Calculated properties

According to r²SCAN-D4/SMD//B3LYP-D4, Si–O bond cleavage by aqueous HF2⁻ at Si(OH)2-O in the Si(OH)2O(SiH2O)2 ring (a cluster model of strained SiO2) (3 additional explicit water molecules, 1 M etchant, associative mechanism) (remark: this method missed its lab check) has a Gibbs free energy barrier at 25 °C (largest rise from the reactants or any preceding minimum) of 35.0 kJ mol⁻¹ and a log10(k_Eyring/s⁻¹) per bond at 25 °C with 1 mol/L etchant of 6.7.
According to PBE0-D3(BJ) on r²SCAN+rVV10 geometries, the reaction Si-Si + H2 → Si-H + H-Si of one molecule with one Si-Si bond in hydrogenated amorphous silicon, with 10% H (modelled as H12Si108) (at one 2.34 Å bond picked for a low transition state, with the attacked Si bonded to 4 Si, and the leaving Si to 4 Si at angles of 93°, 104° and 139° to the bond) (remark: barely checked against measurements; a learned potential made the glass; other bonds change too; probably about 0.2 eV too low, to judge by coupled cluster on molecules; the highest of 3 saddles) has an activation energy E_a from the lowest-energy pre-reaction state at the bond of 0.79 eV.
According to HSE06 ΔSCF on r²SCAN+rVV10 geometries, a Hf atom (in C11H24HfN3; bonded to 3 N and 5 C, and to O of the surface) of reacted HfCp(NMe2)3 (turned into C11H24HfN3 (with H from the slab, on O)) on hydroxylated monoclinic ZrO2(-111), with 4.5 bridging OH per nm² (coverage 0.75 per nm²) (remark: its lab check passed, but had no case like this; its calibration, in a metal, may not carry over; other products may be lower; less sure for a transition metal in a compound) has a Hf 4f7/2 BE (vs. E_vac of the adsorbate-free surface, one-point calibration to experiment) of 20.48 eV.
At the r²SCAN+rVV10 level, OH adsorbed on dried amorphous SiO2, with strained, exposed Si and 1.4 free OH per nm² (intact molecule, surface coverage 0.69 nm^-2) (remark: one small patch, and a learned potential made the glass; the surface is metastable, as it has a lower form) shows a shortest O-Si bond length between adsorbate and surface of 1.63 Å and a largest O-H bond length change, adsorbed minus free molecule of -0.015 Å.
At the HSE06 on r²SCAN geometries level, an extra Mo atom in OSG (SiCOH) with a methyl group on every Si (q = 0, average of the lowest-energy sites of the cells) (remark: not checked against measurements; the glass is a bond-switching model) shows an insertion energy relative to an isolated Mo atom of -0.67 eV.
According to RPBE, a C dangling bond (three Si back bonds) near the interface of SiO2 with the polar faces of 4H-SiC (0.8 Å into the 4H-SiC from interface 2, the C face, (000-1), of 4H-SiC against SiO2, total charge 0, reaction: C• + HF → C-F + H) (remark: one path at one site in one model; not checked against measurements) has an E_IS − E(DB⁰) − E(HF, gas) of 0.78 eV, a transition-state energy relative to the isolated neutral dangling bond and gas-phase HF of 3.34 eV, a formation energy of the final state from the neutral dangling bond and gas-phase HF of 2.58 eV and a reaction energy from isolated reactants to isolated products of 2.37 eV.
At the transition-state theory on r²SCAN+rVV10 level, a single Rh adatom on Ir(111) (remark: this method missed its lab check on barriers) shows a surface-diffusion hop rate per path, lowest-barrier direction, 25 °C of 4.5e+08 s⁻¹, a surface-diffusion hop rate per path, lowest-barrier direction, 100 °C of 2.6e+09 s⁻¹, a surface-diffusion hop rate per path, lowest-barrier direction, 250 °C of 1.8e+10 s⁻¹ and a surface-diffusion hop rate per path, lowest-barrier direction, 400 °C of 5.5e+10 s⁻¹.
According to r²SCAN+rVV10 on rev-vdW-DF2 geometries, an ordered monolayer of the thiol C6H6S (R-SH → RS* + ½ H2, R = phenyl) on bare (100)-oriented copper surface (grafting density 3.94 molecules/nm², 2 per simulation cell) (remark: not checked against measurements; without the metal adatoms that real thiolates bind) has an energy change per molecule on reaction of the gas with the uncoated surface (negative if energy is released) of -2.07 eV.
According to rev-vdW-DF2, CH3CH2CH2CH on Al/Rh-terminated RhAl(110) has a net adsorbate charge (Bader partitioning of the electron density) of -0.54 e, a change in work function due to adsorption of one adsorbate per 1.01 nm² of -0.43 eV and a harmonic ν_max of the adsorbate of 3006 cm⁻¹.
According to r²SCAN molecular dynamics, the recoil ejection of Br from the surface of initially bare monoclinic HfO2(-111), then modified (O replaced by 2 Br: 0.8 per nm²) (kick along the outward normal to the Br atom, which has 2 Br-Hf bonds to the surface and lies 0.20 Å below the highest atom, 1.31 nm² cell at 0 K, one trajectory after a recoil of 5.881 eV) (remark: the fragment may still share charge with the slab where its flight was stopped) has a height of the Br atom above its initial position at 129.37 fs of 3.51 Å.
At the ωB97M-V//ωB97X-D3(BJ) level, gaseous Rh(CO)(CNMe) (name: carbonyl(methyl isocyanide)rhodium) shows a Rh 4d character of the orbital vacated on vertical ionization of 56 %, a Rh 5s character of the orbital vacated on vertical ionization of 37 %, a C 2p character of the orbital vacated on vertical ionization of 4 % and an rms radius of the hole orbital for vertical ionization of 1.5 Å.
According to ωB97M-V//ωB97X-D3(BJ), gaseous RhCp(CNMe) (name: (cyclopentadienyl)(methyl isocyanide)rhodium) (remark: the singlet is spin-contaminated, so the true gap may differ much; a ground state's spin is unsure) has a relative electronic energy of the singlet (triplet = 0) of 0.05 eV.
According to harmonic transition-state theory on RPBE//rev-vdW-DF2, Al(CH3)F2* → Al(CH3)F* + F* on Mo(321) has a log10(k_1/s⁻¹), forward step, T = 200 °C of 11.0, a log10(k_1/s⁻¹), forward step, T = 300 °C of 11.4, a log10(k_1/s⁻¹), forward step, T = 400 °C of 11.6, a log10 of the reverse rate constant in s⁻¹ at 300 °C, per site at unit coverages of 8.4 and a log10 of the reactive sticking coefficient at 300 °C of 0.0.
According to rev-vdW-DF2, the splitting of adsorbed SiHCl2 into adsorbed SiHCl and one chlorine adatom on the silicon-terminated (210) face of TiSi (axis lengths b < c < a) (remark: this method missed its lab check) has an E_TS − E_IS, with the adsorbed reactant as initial state of 0.15 eV.
According to PBE0-D3(BJ)//ωB97X-D3(BJ), the gas-phase dissociative electron attachment e⁻ + TeO2(OH) → TeO(OH)⁻ + O (remark: not checked against measurements) has a minimum energy thermochemically required for the reaction at 0 K of 0.92 eV.
According to DFT (PBEsol), a (557) slab of platinum (Pt) in Fm-3m, no. 225 (unreconstructed (111) vicinal) (remark: not checked against measurements) has an E_surf of 1.97 J/m^2. When Pt (Fm-3m) is measured, the mean surface energy is 2.28 J/m² (polycrystal).
According to TASK on r²SCAN geometries, β-Ga2O3 (C2/m) with F on 1.67% of the O sites (9.5×10²⁰ cm⁻³) (periodic array of neutral dopants, site beside 3 Ga (1 of them tetrahedral), at the undoped r2SCAN lattice, site symmetry m, no spin-orbit coupling) (remark: the same calculation in HSE06 missed its lab check; another form is close in energy, and other methods may prefer it) has a calculated host band gap change from the same number of free electrons alone (jellium countercharge, no dopant atoms) of -0.034 eV, an increase in the optical gap ΔE_g,opt (undoped host, equal electron density in jellium) of 0.953 eV, an optical mass m_opt with the donors replaced by host atoms and jellium at the same free-electron count of 0.437 m_e and an unscreened plasma energy E_p of the undoped host with an equal conduction-electron density on a uniform positive background of 1.73 eV.
According to r2SCAN meta-GGA, H interstitial in amorphous In-Ga-Zn-O (In:Ga:Zn = 2:1:1) (sample-averaged value) (remark: a learned potential made the glass; the activation energy is too high, to judge by measurements) has an effective long-range hopping barrier with the deepest site as energy zero, charge +1 of 1.32 eV.
According to rev-vdW-DF2, C6H6 adsorbed on Si-terminated Mo5Si3(110) has a minimum adsorbate–surface C–Si distance of 1.94 Å, a minimum adsorbate–surface C–Mo distance of 2.38 Å and a r_max(C–C), adsorbate-internal bonds of 1.54 Å.
At the r²SCAN+rVV10 + transition-state theory with a kT/h prefactor level, a near-interface O vacancy in a-Al2O3/β-Ga2O3(-201) (1.1 Å into the amorphous Al2O3 from interface 1, total charge 0, reaction: the O vacancy + H2 → 2 H on its cations) (remark: one path at one site in one model; not checked against measurements) shows a lg(k_f/s⁻¹), ZPE-corrected, at 125 °C of 8.6, a lg(k_f/s⁻¹), ZPE-corrected, at 400 °C of 10.6, a log10 of the reverse-reaction rate per second with zero-point vibrational energy correction, 125 °C of -19.4 and a log10 of the reverse-reaction rate per second with zero-point vibrational energy correction, 400 °C of -6.0.
According to ωB97M-V//ωB97X-D3(BJ), GeHFCl2⁻(g) → GeHCl2⁻(g) + F(g) (remark: not checked against measurements) has a dissociation energy D_0 of 3.50 eV.
According to scalar-relativistic LDA, a two-atom system of uncharged Ru and Tl in free space (spin treatment: unrestricted, state: lowest found) (remark: unlike r2SCAN's) has a difference between the numbers of majority- and minority-spin electrons at 1.8 Å of 1 and a difference between the numbers of majority- and minority-spin electrons at 2 Å of 1.
According to HSE06 on r²SCAN geometries, a Ga atom (bonded to 5 O; 3.92 Å from the defect) at interstitial H (charge -1; as a hydroxyl; nearest metals Ga at 2.4 Å, Ga at 2.5 Å, Ga at 2.5 Å, Ga at 2.6 Å and Ga at 2.9 Å) in Ga2O3 in the amorphous state (remark: such values missed their lab check; a learned potential made the glass; metals trap two of the electrons, and in HSE06 such forms are almost never as stable as charge +1; the sign means little, as η is near 1) has a ⁷¹Ga quadrupolar coupling constant C_Q of -14.7 MHz.
According to PBEsol ΔSCF on r²SCAN+rVV10 geometries, a surface In atom (bonded to 4 O; 0.7 Å below the adsorbate-free surface's top heavy atom) beside reacted GaEt3 (split into C4H10Ga (on O) and C2H5 (on Ga)) on InGaZnO4 (amorphous, bare surface) (surface coverage 0.86 nm⁻²) (remark: its lab check passed, but had no case like this; one small patch, and a learned potential made the glass; other products may be lower) has a XPS chemical shift of In 3d5/2 from the substrate component of 0.32 eV.
At the r²SCAN+rVV10 level, m-phase Hf0.25Zr0.75O2 with P21/c symmetry (unstressed, disorder represented by a single Zr24Hf8O64 quasirandom cell) shows a β of 99.2 ° and a V/N_cation of 34.83 Å3.
At the scalar-relativistic r²SCAN level, a two-atom system of uncharged He and Re in free space (lowest-energy state found, ratio of the interatomic potential to the unscreened nuclear repulsion) (remark: not checked against measurements) shows a Coulomb screening factor for atoms 0.35 Å apart of 0.110, a Coulomb screening factor for atoms 0.4 Å apart of 0.0893, a Coulomb screening factor for atoms 0.45 Å apart of 0.0725 and a Coulomb screening factor for atoms 0.5 Å apart of 0.0590.
At the r²SCAN with semicore states level, a Zn atom (bonded to 4 O at 1.95 to 1.99 Å) in amorphous In-Ga-Zn-O (In:Ga:Zn = 5:1:6) (pristine, quenched model 4) (remark: such values missed their lab check; a learned potential made the glass; the sign means little, as η is near 1) shows a QCC C_Q for Zn-67 of 13.6 MHz.
At the r²SCAN+rVV10 level, TiO2:Ga (rutile, 2 Ga_Ti + 1 V_O in 24 f.u.) (lowest arrangement found, stress-free, space group Amm2) (remark: not checked against measurements) shows a mean bond distance around Ti of 1.949 Å, a minimum bond length around Ti of 1.752 Å, an effective co-ordination number of titanium of 5.9, a Δr_max(Ti) from the ideal site of 0.32 Å, a mean bond distance around Ga of 1.916 Å and a minimum bond length around Ga of 1.858 Å.
According to r²SCAN-D4//PBE0-D3(BJ), the gas-phase reaction Al(CH3CH(CH2)CH3)2Cl → AlH(CH3CH(CH2)CH3)Cl + CH3C(CH2)CH3 (remark: the same calculation in ωB97M-V missed its lab check on main-group barriers; the saddle lies below the separated products) has a ΔH‡(298 K), single step of 91.8 kJ mol⁻¹.
At the B3LYP-D4/C-PCM with no outer waters level, [TiF6]²⁻ in aqueous solution (octahedral coordination, spin singlet) shows a harmonic frequency of the highest-energy normal mode of 573 cm⁻¹.
According to rev-vdW-DF2, c-[C(CH2CH3)(SiH)CHCHCHCH] adsorbed on CoSi2(111) with Si termination has a minimum adsorbate–surface Si–Co distance of 2.24 Å, a minimum Si(ads)-Si(surf) bond distance of 2.41 Å, a r_max(C–C), adsorbate-internal bonds of 1.53 Å, an adsorbate C–Si bond length of 1.97 Å and an adsorbate Si–H bond length of 1.50 Å.
According to ωB97M-V/SMD//B3LYP-D4 with no outer waters, the aqueous [Zn(NH3)(OH)(H2O)3]⁺ ion (trigonal-bipyramidal geometry, singlet state) has a highest occupied molecular orbital (HOMO) energy of -10.225 eV, a LUMO eigenvalue (state may have diffuse character) of 0.524 eV, a gas-to-solution transfer energy (continuum solvent model) of -378.4 kJ mol⁻¹ and a dipole moment μ about the centre of mass of 12.76 D.